Within hybrid DFT (HSE06), K2CrNp2S6 [C2/m] is found to have a calculated band-gap energy of 1.41 eV.
Sc5BiSb4 [Immm] was studied in hybrid DFT (HSE06), where its calculated band-gap energy equals 0.00 eV.
CuFeRh4Se8 [F-43m] was studied in hybrid DFT (HSE06), where its calculated band-gap energy equals 0.95 eV.
CrCl<sub>3</sub>·6H<sub>2</sub>O [C2/c, #15] was studied in hybrid DFT (HSE06), where its calculated band-gap energy equals 4.57 eV.